First-principles data

According to r2SCAN+rVV10, tricarbonyl(trimethylenemethane)ruthenium adsorbed on a full inhibitor layer of (dimethylamino)dimethyl(octyl)silane (bound by SiMe2(nOct)(NMe2) + H* → SiC10H23* + C2H7N; 0.7 per nm²) on methylated amorphous SiO2 with 2.8 Si-CH3/nm² and 1.4 OH/nm² (model of SiOCH) (A = 1.45 nm² per cell) (remark: one patch of a glass that a learned potential made; the slab may have a lower form) has a shortest distance from the molecule's H to the surface's H of 2.19 Å, a height of the precursor's Ru above the undisturbed layer's top heavy atom of 2.0 Å and a net Bader charge of the adsorbed molecule of 0.00 e.